| compound | symmetry | method | spectral width of the transparent region above the lowest plasmon frequency [eV] | width of the hyperbolic energy window [eV] | C* | L* | CIELAB red–green component | b* component in CIE L*a*b* color space |
|---|---|---|---|---|---|---|---|---|
| Al$_{3}$Ga$_{2}$Pt$_{3}$Si | Imm2 | r2SCAN | 0.00 | 0.00 | 43 | 91 | -9 | 42 |
| Ba$_{2}$O$_{6}$TeTl | Fm-3m | r2SCAN | 0.49 | 0.00 | 13 | 41 | 12 | 5 |
| Al$_{3}$Li$_{2}$MgPt$_{2}$ | P-4m2 | r2SCAN | 0.00 | 0.00 | 70 | 88 | -8 | 69 |
| CaHf$_{2}$S$_{4}$ | P2/m | r2SCAN | 0.09 | 1.07 | 18 | 45 | 10 | -16 |
| BCLi$_{2}$ | P6$_{3}$/mmc | r²SCAN+rVV10 | 0.37 | 1.33 | 68 | 82 | -14 | 66 |
| Na7InS3 | I4/mmm | r²SCAN+rVV10 | 0.95 | 1.37 | 39 | 55 | 27 | 28 |
| ClHHf | R-3m | r²SCAN+rVV10 | 0.00 | 0.27 | 9 | 60 | 8 | -2 |
| Li3Au3GeBi2 | Imm2 | r2SCAN | 0.00 | 0.00 | 39 | 83 | -4 | 38 |
| YInTe | P4/nmm | r²SCAN+rVV10 | 0.00 | 0.14 | 10 | 67 | -2 | -10 |
| ordered Zr$_{0.5}$Ti$_{0.5}$N | Fd-3m | r2SCAN | 0.00 | 0.00 | 32 | 91 | -5 | 32 |
| AgCl$_{4}$Cs$_{2}$ | I4/mmm | r²SCAN+rVV10 | 0.19 | 0.91 | 22 | 29 | 11 | -19 |
| Cu$_{5}$Zr | F-43m | r2SCAN | 0.00 | 0.00 | 5 | 81 | 4 | 3 |